Calculated properties

Task: estimate the r²SCAN+rVV10 result for the reaction Ge-Ge + H2O → Ge-OH + H-Ge of one molecule with one Ge-Ge bond in amorphous-phase GeSe (at one 2.59 Å bond picked for a low transition state and for a low product, with the attacked Ge bonded to 2 Se and 1 Ge, and the leaving Ge to 3 Se and 1 Ge at angles of 107°, 116° and 122° to the bond, with the molecule beside it, before it reacts) (remark: a learned potential made the glass).
Answer: separation between the attacked Ge and the departing Ge 2.53 Å, r(Ge_attacked–O_molecule) 3.20 Å, internuclear distance r from the transferred H to the O of the attacking molecule 0.97 Å and r(leaving Ge···transferred H) 4.38 Å